* KCdCrBr6 (P312): DFT (PBEsol) volume per atom 32.1 Å³ per atom
* tetragonal ZrHfB2 (P4/mmm): PET-MAD-S 1.6 (machine-learned potential) elastic modulus C44 81.06 GPa, isotropic Poisson ratio (VRH) 0.250, longitudinal sound velocity vl (polycrystalline) 5.821 km/s, vt (polycrystal) 3.359 km/s, θD from the mean sound velocity 456.1 K
* orthorhombic Pd2Co (Immm): WC density of states within about 0.2 eV of the Fermi energy 0.939 states/eV per atom, average electron speed at the Fermi level 3.318 10⁵ m/s, spin polarisation in the vicinity of the Fermi level -70.97 %, maximum atom-resolved spin moment 2.049 μ_B
* tetragonal CrTa8 (I4/mmm): MACE-MPA-0 (machine-learned potential) enthalpy of formation 0.02 eV/atom
* Cd3Ag2Zn2P4 (P-3m1): hybrid DFT (HSE06) (remark: doubtful: it includes the strain energy of another functional's geometry) enthalpy of formation 0.08 eV/atom
* trigonal Al2CuNiCo (P3m1): DFT (LDA) density of states within about 0.2 eV of the Fermi energy 0.559 states/eV per atom
* tetragonal MoB (I4_1/amd), -3% axial strain in the [001] direction: hybrid DFT (HSE06) density of states within about 0.2 eV of the Fermi energy 0.273 states/eV per atom, total energy per atom referenced to zero strain 15.68 meV/atom, stress along the uniaxial loading direction (positive for tension) -16.70 GPa
* hexagonal CrTiP (P-62m): RPA@r2SCAN enthalpy of formation -0.97 eV/atom